Q: What does PET-OMAD-S (machine-learned potential) give for rock-salt CsI?
A: The G_Hill is 3.77 GPa, the VRH Young's modulus is 9.94 GPa, the elastic stiffness coefficient c11 is 22.33 GPa, the elastic stiffness coefficient c12 is 2.64 GPa, the elastic stiffness coefficient c44 is 1.72 GPa and the maximum zone-centre vibrational frequency of the computational cell is 60.04 cm⁻¹.
When CsI (CsCl type, Pm-3m) is measured, the shear modulus is 7.3 GPa. When CsI (Pm-3m) is measured, the Young's modulus is 18 GPa.

Task: estimate the PET-OMat-S (machine-learned potential) result for tetragonal Al3Cu4Hf (space group P4/mmm, tetragonal).
Answer: G_Hill 51.79 GPa, VRH Young's modulus 136.5 GPa, elastic stiffness coefficient c11 211.4 GPa, elastic stiffness coefficient c12 54.25 GPa, elastic stiffness coefficient c13 109.3 GPa and elastic stiffness coefficient c33 156.5 GPa

Task: estimate the MACE-MPA-0 (machine-learned potential) result for tetragonal Cu2AuMg (space group I4/mmm, tetragonal).
Answer: G_Hill 40.25 GPa, VRH Young's modulus 106.8 GPa, elastic stiffness coefficient c11 134.1 GPa, elastic stiffness coefficient c12 89.02 GPa, elastic stiffness coefficient c13 87.74 GPa and elastic stiffness coefficient c33 126.9 GPa

Q: What does DFT (PBEsol) give for monoclinic HgZn2SbI3 (space group Pm, monoclinic)?
A: The G_Hill is 6.67 GPa, the VRH Young's modulus is 17.54 GPa, the Poisson's ratio (Voigt–Reuss–Hill average) is 0.315, the longitudinal acoustic velocity (polycrystalline average) is 2.139 km s⁻¹ and the polycrystalline transverse sound velocity is 1.113 km s⁻¹.

Task: estimate the DFT (PBEsol) result for rhombohedral In4P2AsSb (space group R3m, rhombohedral).
Answer: G_Hill 25.41 GPa, VRH Young's modulus 66.17 GPa, elastic stiffness coefficient c11 93.59 GPa, elastic stiffness coefficient c12 39.73 GPa, elastic stiffness coefficient c13 32.46 GPa and elastic stiffness coefficient c33 105.0 GPa

Q: What does PET-OMAD-S (machine-learned potential) give for cubic PbSrBa (space group F-43m, cubic)?
A: The G_Hill is 7.94 GPa, the VRH Young's modulus is 20.90 GPa, the elastic stiffness coefficient c11 is 35.81 GPa, the elastic stiffness coefficient c12 is 10.55 GPa, the elastic stiffness coefficient c44 is 5.76 GPa and the Poisson's ratio (Voigt–Reuss–Hill average) is 0.316.

Q: What does PET-OMAD-S (machine-learned potential) give for orthorhombic NiHfSi (space group Pnma, orthorhombic)?
A: The G_Hill is 99.91 GPa, the VRH Young's modulus is 250.7 GPa, the Poisson's ratio (Voigt–Reuss–Hill average) is 0.255, the longitudinal acoustic velocity (polycrystalline average) is 5.434 km s⁻¹, the polycrystalline transverse sound velocity is 3.117 km s⁻¹ and the Debye temperature from elastic wave velocities is 424.9 K.

Task: estimate the r2SCAN meta-GGA result for tetragonal AlGaSb2 (space group P-4m2, tetragonal).
Answer: G_Hill 33.45 GPa, VRH Young's modulus 83.41 GPa, elastic stiffness coefficient c11 105.4 GPa, elastic stiffness coefficient c12 20.36 GPa and elastic stiffness coefficient c13 39.23 GPa

Task: estimate the DFT (PBEsol) result for tetragonal GaIn2P2Sb (space group I-4m2, tetragonal).
Answer: G_Hill 27.97 GPa, VRH Young's modulus 72.63 GPa, elastic stiffness coefficient c11 103.7 GPa, elastic stiffness coefficient c12 30.79 GPa, elastic stiffness coefficient c13 46.68 GPa and elastic stiffness coefficient c33 85.19 GPa

Task: estimate the DFT (PBEsol) result for rhombohedral Bi2Au3La3SbH3 (space group R3, rhombohedral).
Answer: G_Hill 38.66 GPa, VRH Young's modulus 98.47 GPa, elastic stiffness coefficient c11 153.7 GPa, elastic stiffness coefficient c12 55.47 GPa and elastic stiffness coefficient c13 46.53 GPa

Task: estimate the MACE-MPA-0+D3(BJ) (machine-learned potential) result for Li4CuNBrCl (space group Imm2).
Answer: G_Hill 20.37 GPa, VRH Young's modulus 51.47 GPa, maximum zone-centre vibrational frequency of the computational cell 753.4 cm⁻¹, energy of mixing ΔE_mix (reference states: Li4CuNBr2 and Li4CuNCl2, both in space group Immm) 0.669 meV per atom, Poisson's ratio (Voigt–Reuss–Hill average) 0.263 and longitudinal acoustic velocity (polycrystalline average) 4.653 km s⁻¹

Task: estimate the EAM (force field) result for cubic PdPt7 (space group Fm-3m, cubic).
Answer: G_Hill 63.39 GPa, VRH Young's modulus 177.0 GPa, elastic stiffness coefficient c11 345.1 GPa, elastic stiffness coefficient c12 254.5 GPa, elastic stiffness coefficient c44 79.39 GPa and Poisson's ratio (Voigt–Reuss–Hill average) 0.396

Task: estimate the PET-OMAD-S (machine-learned potential) result for tetragonal NbTa5N6 (space group I4/mmm, tetragonal).
Answer: G_Hill 167.8 GPa, VRH Young's modulus 421.5 GPa, maximum zone-centre vibrational frequency of the computational cell 723.7 cm⁻¹, Poisson's ratio (Voigt–Reuss–Hill average) 0.256, longitudinal acoustic velocity (polycrystalline average) 6.515 km s⁻¹ and polycrystalline transverse sound velocity 3.732 km s⁻¹

Q: What does MACE-MPA-0 (machine-learned potential) give for Hf4GaSi (space group I422)?
A: The G_Hill is 72.29 GPa, the VRH Young's modulus is 184.6 GPa, the elastic stiffness coefficient c11 is 218.2 GPa, the elastic stiffness coefficient c12 is 123.6 GPa, the elastic stiffness coefficient c13 is 88.67 GPa and the elastic stiffness coefficient c33 is 207.6 GPa.

Q: What does MACE-MPA-0 (machine-learned potential) give for tetragonal ZnCdMg6S8 (space group P4/mmm, tetragonal)?
A: The G_Hill is 42.05 GPa, the VRH Young's modulus is 105.7 GPa, the elastic stiffness coefficient c11 is 121.2 GPa, the elastic stiffness coefficient c12 is 46.44 GPa, the elastic stiffness coefficient c13 is 47.30 GPa and the elastic stiffness coefficient c33 is 126.9 GPa.

Q: What does SevenNet-l3i5 (machine-learned potential) give for Na2Au2SnPbO4 (space group C2) (remark: doubtful: it relaxed to a cell whose proportions differ from the given one's by over 8%)?
A: The G_Hill is 27.38 GPa, the VRH Young's modulus is 71.32 GPa, the Poisson's ratio (Voigt–Reuss–Hill average) is 0.302, the longitudinal acoustic velocity (polycrystalline average) is 3.365 km s⁻¹, the polycrystalline transverse sound velocity is 1.790 km s⁻¹ and the Debye temperature from elastic wave velocities is 235.7 K.

Task: estimate the PET-OMat-S (machine-learned potential) result for rhombohedral Sn4S7Se (space group R3m, rhombohedral).
Answer: G_Hill 25.38 GPa, VRH Young's modulus 62.04 GPa, elastic stiffness coefficient c11 74.92 GPa, elastic stiffness coefficient c12 19.29 GPa, elastic stiffness coefficient c13 15.60 GPa and elastic stiffness coefficient c33 84.58 GPa

Q: What does PET-OMAD-S (machine-learned potential) give for triclinic In2Tl2BrCl5 (space group P1, triclinic)?
A: The G_Hill is 3.52 GPa, the VRH Young's modulus is 9.91 GPa, the maximum zone-centre vibrational frequency of the computational cell is 242.7 cm⁻¹, the energy of mixing ΔE_mix (reference states: TlInCl3 and TlInBr3, both in space group R3) is -0.702 meV per atom, the Poisson's ratio (Voigt–Reuss–Hill average) is 0.406 and the longitudinal acoustic velocity (polycrystalline average) is 2.175 km s⁻¹.

Q: What does PET-MAD-S 1.6 (machine-learned potential) give for Re3Al2Si4 (space group C2)?
A: The G_Hill is 112.7 GPa, the VRH Young's modulus is 283.7 GPa, the Poisson's ratio (Voigt–Reuss–Hill average) is 0.259, the longitudinal acoustic velocity (polycrystalline average) is 5.863 km s⁻¹, the polycrystalline transverse sound velocity is 3.344 km s⁻¹ and the Debye temperature from elastic wave velocities is 467.3 K.

Task: estimate the MACE-MPA-0 (machine-learned potential) result for trigonal Zn3Cd2MgO6 (space group P3m1, trigonal).
Answer: G_Hill 29.01 GPa, VRH Young's modulus 79.73 GPa, elastic stiffness coefficient c11 153.3 GPa, elastic stiffness coefficient c12 76.34 GPa, elastic stiffness coefficient c13 73.49 GPa and elastic stiffness coefficient c33 205.3 GPa

Q: What does SevenNet-l3i5 (machine-learned potential) give for monoclinic SnZn2Mg2SiO8 (space group C2/m, monoclinic)?
A: The G_Hill is 73.59 GPa, the VRH Young's modulus is 190.2 GPa, the Poisson's ratio (Voigt–Reuss–Hill average) is 0.292, the longitudinal acoustic velocity (polycrystalline average) is 7.143 km s⁻¹, the polycrystalline transverse sound velocity is 3.869 km s⁻¹ and the Debye temperature from elastic wave velocities is 578.7 K.

Q: What does PET-OMat-S+D3(BJ) (machine-learned potential) give for monoclinic GaAl5InP4Sb3 (space group Cm, monoclinic)?
A: The G_Hill is 33.71 GPa, the VRH Young's modulus is 86.21 GPa, the maximum zone-centre vibrational frequency of the computational cell is 432.9 cm⁻¹, the energy of mixing ΔE_mix (reference states: InGa6P4Sb3 and InAl6P4Sb3, both in space group Cm) is 5.968 meV per atom, the Poisson's ratio (Voigt–Reuss–Hill average) is 0.279 and the HV (empirical estimate) is 5.090 GPa.

Task: estimate the PET-OMat-S (machine-learned potential) result for tetragonal AlCu2Ti3 (space group P4/mmm, tetragonal).
Answer: G_Hill 43.23 GPa, VRH Young's modulus 115.5 GPa, elastic stiffness coefficient c11 140.1 GPa, elastic stiffness coefficient c12 102.1 GPa, elastic stiffness coefficient c13 103.5 GPa and elastic stiffness coefficient c33 155.3 GPa

Task: estimate the SevenNet-0 (machine-learned potential) result for cubic Pd3TiSi8 (space group Pm-3m, cubic).
Answer: G_Hill 2.19 GPa, VRH Young's modulus 6.52 GPa, elastic stiffness coefficient c11 110.4 GPa, elastic stiffness coefficient c12 93.40 GPa, elastic stiffness coefficient c44 0.44 GPa and Poisson's ratio (Voigt–Reuss–Hill average) 0.489

Q: What does SevenNet-0 (machine-learned potential) give for tetragonal CuRh2Nb (space group P4/mmm, tetragonal)?
A: The G_Hill is 49.11 GPa, the VRH Young's modulus is 137.3 GPa, the elastic stiffness coefficient c11 is 264.4 GPa, the elastic stiffness coefficient c12 is 180.9 GPa, the elastic stiffness coefficient c13 is 209.3 GPa and the elastic stiffness coefficient c33 is 308.7 GPa.

Task: estimate the PET-OMAD-S (machine-learned potential) result for orthorhombic WMoGe2Si2 (space group Cmmm, orthorhombic).
Answer: G_Hill 148.0 GPa, VRH Young's modulus 354.1 GPa, Poisson's ratio (Voigt–Reuss–Hill average) 0.197, longitudinal acoustic velocity (polycrystalline average) 6.441 km s⁻¹, polycrystalline transverse sound velocity 3.958 km s⁻¹ and Debye temperature from elastic wave velocities 538.3 K

Task: estimate the PET-OMAD-S (machine-learned potential) result for orthorhombic BiCdP (space group I2_12_12_1, orthorhombic).
Answer: G_Hill 17.56 GPa, VRH Young's modulus 45.55 GPa, Poisson's ratio (Voigt–Reuss–Hill average) 0.297, longitudinal acoustic velocity (polycrystalline average) 2.863 km s⁻¹, polycrystalline transverse sound velocity 1.538 km s⁻¹ and Debye temperature from elastic wave velocities 172.0 K

Q: What does SevenNet-0 (machine-learned potential) give for rhombohedral Fe2KIO6 (space group R3, rhombohedral) (remark: doubtful: the cell is unstable against strain in DFT)?
A: The G_Hill is 19.62 GPa, the VRH Young's modulus is 52.71 GPa, the elastic stiffness coefficient c11 is 146.2 GPa, the elastic stiffness coefficient c12 is 63.91 GPa, the elastic stiffness coefficient c13 is 13.90 GPa and the elastic stiffness coefficient c33 is 76.41 GPa.

Task: estimate the MACE-MPA-0 (machine-learned potential) result for La2PtSe (space group R-3m).
Answer: G_Hill 23.63 GPa, VRH Young's modulus 62.74 GPa, elastic stiffness coefficient c11 86.65 GPa, elastic stiffness coefficient c12 41.65 GPa, elastic stiffness coefficient c13 49.02 GPa and elastic stiffness coefficient c33 95.38 GPa

Task: estimate the PET-OMat-S (machine-learned potential) result for orthorhombic Ir3FeRb2As4 (space group C222, orthorhombic).
Answer: G_Hill 30.26 GPa, VRH Young's modulus 77.29 GPa, maximum zone-centre vibrational frequency of the computational cell 287.8 cm⁻¹, energy of mixing ΔE_mix (reference states: RbIr2As2 and RbFe2As2, both in space group I4/mmm) -13.58 meV per atom, Poisson's ratio (Voigt–Reuss–Hill average) 0.277 and longitudinal acoustic velocity (polycrystalline average) 3.500 km s⁻¹

Task: estimate the DFT (PBEsol) result for cubic AgNi4Nd (space group F-43m, cubic).
Answer: G_Hill 67.59 GPa, VRH Young's modulus 176.1 GPa, elastic stiffness coefficient c11 221.9 GPa, elastic stiffness coefficient c12 112.3 GPa, elastic stiffness coefficient c44 77.74 GPa and largest atomic spin magnetic moment 2.963 μ_B

Task: estimate the PET-OMat-S (machine-learned potential) result for tetragonal Au2MgSc (space group P4/mmm, tetragonal).
Answer: G_Hill 30.55 GPa, VRH Young's modulus 81.80 GPa, elastic stiffness coefficient c11 107.7 GPa, elastic stiffness coefficient c12 68.46 GPa, elastic stiffness coefficient c13 74.94 GPa and elastic stiffness coefficient c33 110.6 GPa